Simulation summary

1. AlGaP2 (P3m1): RPBE electron effective mass m* 0.15 m₀
2. Cd5ZnTe6 (P3m1): DFT (LDA) electron effective mass m* 0.06 m₀
3. ordered Ge1.5Si1.5N4 (Pm), -2.25% uniaxial strain along [010]: DFT-PBEsol electron effective mass m* 0.39 m₀
4. NaBiSe2 (R-3m): DFT-r2SCAN electron effective mass m* 0.20 m₀
5. SnSi2O6 (C2), -2.4% biaxial strain in the (001) plane: vdW-DF-cx electron effective mass m* 0.57 m₀
6. γ-Si3N4 (Fd-3m), +1.5% biaxial strain in the (001) plane: DFT-r2SCAN electron effective mass m* 0.38 m₀; vs lab value: Si3N4 (amorphous): electron mass 0.5 m_e (film, approximate value)
7. HfPtS4 (P2/m): DFT-r2SCAN electron effective mass m* 0.43 m₀
8. ordered Sc0.5In0.5N (P4/mmm): LAK electron effective mass m* 0.15 m₀
9. GaAlO3 (Cm), +3% uniaxial strain along [001], other dimensions held: rev-vdW-DF2 electron effective mass m* 0.31 m₀
10. HfSnSi2O8 (I-4m2): DFT-PBEsol electron effective mass m* 0.42 m₀
11. HfSSe (P3m1), +3% biaxial strain in the (0001) plane, other dimensions held: DFT (LDA) electron effective mass m* 0.58 m₀
12. Cd2SeSO8 (Amm2): mBJ electron effective mass m* 0.59 m₀
13. Al2InGa3N6 (P31m): DFT-PBEsol electron effective mass m* 0.20 m₀
14. Ga4P2AsSb (Pmm2), -1% biaxial strain in the (100) plane: DFT-PBE electron effective mass m* 0.04 m₀
15. Rb3Ge3Br2ClI6 (Cm): DFT-PBEsol electron effective mass m* 0.11 m₀
16. Sn3Se4S2, ultrathin sheet, +1% uniaxial strain in its plane, at right angles to a shortest lattice vector: GLLB-SC electron effective mass m* 0.36 m₀
17. ScAl3O6 (Cm), +2.4% biaxial strain in the (100) plane: vdW-DF-cx (remark: doubtful) electron effective mass m* 1.31 m₀
18. ordered Sn1.5Si1.5N4 (Pm), +1.2% biaxial strain in the (010) plane: DFT (LDA) electron effective mass m* 0.32 m₀
19. TiO2 (Fm-3m), on the lattice of HfO2: DFT-PBEsol electron effective mass m* 0.85 m₀; vs lab value: unstrained TiO2 (anatase, I41/amd): electron mass 1 m_e (smallest effective mass, slightly oxygen-deficient)
20. PbHgZn6S8 (P3m1), on the lattice of CdHgZn6S8: DFT-PBEsol electron effective mass m* 0.95 m₀
21. K6ZnTe4 (P63mc): GLLB-SC electron effective mass m* 0.39 m₀
22. InGaAl2O6 (R3): mBJ electron effective mass m* 0.37 m₀
23. LuScO2Br2 (P4mm): DFT-PBEsol electron effective mass m* 2.13 m₀
24. Mg2CdZn3Se6 (P3m1): WC electron effective mass m* 0.12 m₀
25. CsRbSn2Cl6 (P4/mmm): DFT-PBE electron effective mass m* 0.16 m₀
26. spinel CdAl2O4 (Fd-3m), +1.6% uniaxial strain along [001], other dimensions held: GLLB-SC electron effective mass m* 0.36 m₀
27. KAu3S2 (C2/m), +2.25% uniaxial strain along [001]: DFT-PBE electron effective mass m* 0.37 m₀
28. CaTiO3 (Pm-3m), on the lattice of CaSnO3: revTPSS electron effective mass m* 0.63 m₀
29. K3TaO8 (I-42m), -0.8% biaxial strain in the (001) plane: DFT-r2SCAN electron effective mass m* 1.55 m₀
30. GaB5N6 (P-62m), -2.4% biaxial strain in the (11-20) plane: GFN1-xTB (tight binding) (remark: doubtful: it relaxed to a cell whose proportions differ from the given one's by over 8%) electron effective mass m* 1.22 m₀
31. Ge3N4 (P31c), -0.75% uniaxial strain along [1-100]: DFT-PBEsol electron effective mass m* 0.26 m₀
32. Al6Se5S (Cm): rev-vdW-DF2 (remark: doubtful) electron effective mass m* 0.43 m₀